Computed values

formula	symmetry	case	functional	remark	result	lab value
Al3Ir2La2	C2/m, monoclinic	-	optB88-vdW	-	density of states within about 0.4 eV of the Fermi energy 0.633 states/eV per atom	-
Al9Ru2Y3	Immm, orthorhombic	neutral antisite aluminum on the yttrium sublattice (17-fold site), simulation box of 28 atoms	MS1	doubtful: the average over energy may be far from the value at the Fermi level itself, and can even change the other way	density of states within about 0.4 eV of the Fermi energy 0.373 states/eV per atom	-
Sn4AgPt3Sr2	P-4m2, tetragonal	-	HISS	-	density of states within about 0.4 eV of the Fermi energy 0.350 states/eV per atom	-
Mg2Ir5ZnB2	P4/mbm	neutral Ir-on-Zn antisite, 40-atom cell	DFT-HSE06	-	density of states within about 0.4 eV of the Fermi energy 0.264 states/eV per atom	-
MgPd2Au5	Pbam	neutral Au-on-Pd antisite, 32-atom cell	r2SCAN+D3(BJ)	-	density of states within about 0.4 eV of the Fermi energy 0.250 states/eV per atom	-
Al8CaSr3	P3m1, trigonal	neutral interstitial nitrogen atom, simulation box of 36 atoms	DFT-HSE06	-	density of states within about 0.4 eV of the Fermi energy 0.386 states/eV per atom	-
FeW2Ta3	P4/mmm, tetragonal	copper at the iron position, substituted fraction x = 1/4	DFT-PBEsol	-	density of states within about 0.4 eV of the Fermi energy 0.717 states/eV per atom; spin polarisation in the vicinity of the Fermi level 8.26 %; net magnetic moment of the simulation cell (spin only) 1.261 μ_B; largest atomic spin magnetic moment 0.822 μ_B	-
Sc6Si2Te3Se	P-1, triclinic	neutral antisite selenium on the tellurium sublattice (site 1 of 2), simulation box of 36 atoms	r2SCAN+SOC	-	density of states within about 0.4 eV of the Fermi energy 0.366 states/eV per atom	-
GaRhLi2	F-43m, cubic	neutral rhodium vacancy, simulation box of 32 atoms	rSCAN	-	density of states within about 0.4 eV of the Fermi energy 0.328 states/eV per atom	-
SnTaS3Se	P3m1, trigonal	lead at the tin position, substituted fraction x = 1/4	r2SCAN+D3(BJ)	-	density of states within about 0.4 eV of the Fermi energy 0.308 states/eV per atom	-
Fe6Co2PtNi	P4mm	Mn substituting for Fe (next to 4 Fe and 4 Ni), 4.17% Mn	DFT-PBEsol	-	density of states within about 0.4 eV of the Fermi energy 0.914 states/eV per atom; spin polarisation in the vicinity of the Fermi level -36.76 %; net magnetic moment of the simulation cell (spin only) 81.46 μ_B; largest atomic spin magnetic moment 2.921 μ_B	-
Cu2ZnSnSe3Te	Cm	P substituting for Te, 1 in 4	DFT-r2SCAN	-	density of states within about 0.4 eV of the Fermi energy 0.279 states/eV per atom	-
Ru6WV	P-6m2, hexagonal	neutral antisite vanadium on the ruthenium sublattice (site 1 of 2), simulation box of 24 atoms	AM05	-	density of states within about 0.4 eV of the Fermi energy 1.019 states/eV per atom	-
Pt8Y2P	Cm, monoclinic	neutral interstitial oxygen atom, simulation box of 33 atoms	DFT-HSE06	-	density of states within about 0.4 eV of the Fermi energy 0.331 states/eV per atom	-
Cu6Ni3CoPt2	Cm, monoclinic	-	DFT-r2SCAN	-	density of states within about 0.4 eV of the Fermi energy 0.717 states/eV per atom; spin polarisation in the vicinity of the Fermi level -44.73 %; largest atomic spin magnetic moment 2.087 μ_B; enthalpy of mixing ΔH_mix from the Amm2 end members PtNi2Cu3 and PtCo2Cu3 2.135 meV/atom	-
AlInLa	Pnma, orthorhombic	-	DFT-PBEsol	-	density of states within about 0.4 eV of the Fermi energy 0.689 states/eV per atom; polycrystalline shear modulus in the Voigt-Reuss-Hill approximation 35.11 GPa; VRH-averaged elastic modulus E 89.00 GPa; νH 0.268	-
GaCr2C MAX phase	-	zirconium at the gallium position, substituted fraction x = 1/8	vdW-DF3-opt1	-	density of states within about 0.4 eV of the Fermi energy 0.851 states/eV per atom	-
Ir6YGe3Si	P-6m2, hexagonal	-	r2SCAN+D3(BJ)+SOC	-	density of states within about 0.4 eV of the Fermi energy 0.344 states/eV per atom	-
Sc3Ge4	Cmcm, orthorhombic	-	DFT-HSE06	-	density of states within about 0.4 eV of the Fermi energy 0.273 states/eV per atom	-
Ni5AuTe8	I-4m2, tetragonal	cobalt at the nickel position (4-fold site), substituted fraction x = 1/10	DFT-HSE06	-	density of states within about 0.4 eV of the Fermi energy 0.457 states/eV per atom	-
NaCl-type GaTe	-	-	r2SCAN-L	-	density of states within about 0.4 eV of the Fermi energy 0.406 states/eV per atom	-
AgRh3Ba8	R-3m, rhombohedral	-	optB88-vdW	-	density of states within about 0.4 eV of the Fermi energy 0.634 states/eV per atom	-
L12 Pt3Mn	-	-	DFT-r2SCAN	-	density of states within about 0.4 eV of the Fermi energy 0.676 states/eV per atom; spin polarisation in the vicinity of the Fermi level 15.00 %; largest atomic spin magnetic moment 4.130 μ_B; orbital contribution to the magnetic moment of the most magnetic element 0.008 μ_B	ordered moment = 3.6 μB (Cu3Au type, for Mn, 77 K, atomically ordered)
Sn2Ge13Si	Cm, monoclinic	neutral germanium interstitial, simulation box of 32 atoms	DFT-r2SCAN	-	density of states within about 0.4 eV of the Fermi energy 0.119 states/eV per atom	-
Al4Pt3Pd3Ca2	Cmmm, orthorhombic	-	vdW-DF2	doubtful	density of states within about 0.4 eV of the Fermi energy 0.314 states/eV per atom	-
W3TaSe6Te2	P-6m2, hexagonal	-	optB88-vdW	-	density of states within about 0.4 eV of the Fermi energy 0.223 states/eV per atom	-
Rh2Mo	Cmcm, orthorhombic	neutral antisite molybdenum on the rhodium sublattice (next to 4 Mo and 8 Rh), simulation box of 36 atoms	DFT-HSE06	-	density of states within about 0.4 eV of the Fermi energy 0.578 states/eV per atom	-
Ta5Zr3C8	C2/m, monoclinic	neutral carbon vacancy (site 3 of 4), simulation box of 48 atoms	r2SCAN+SOC	-	density of states within about 0.4 eV of the Fermi energy 0.240 states/eV per atom	-
Ca3Zn2Ga9	C2/m	-	optB88-vdW	-	density of states within about 0.4 eV of the Fermi energy 0.338 states/eV per atom	-
6H-BaRuO3	P63/mmc	Sn substituting for Ru (site 2 of 2), 1 in 6	DFT-r2SCAN	doubtful: a missing or small moment may come from starting with too little spin, or none	density of states within about 0.4 eV of the Fermi energy 0.621 states/eV per atom	-
Hg2Yb	P6/mmm, hexagonal	-	HSE12	-	density of states within about 0.4 eV of the Fermi energy 0.341 states/eV per atom	-
YZr2Co9	R3m	neutral Zr vacancy (16-fold site), 36-atom cell	DFT-PBEsol	-	density of states within about 0.4 eV of the Fermi energy 1.328 states/eV per atom; spin polarisation in the vicinity of the Fermi level -44.70 %; net magnetic moment of the simulation cell (spin only) 27.84 μ_B; largest atomic spin magnetic moment 1.365 μ_B	-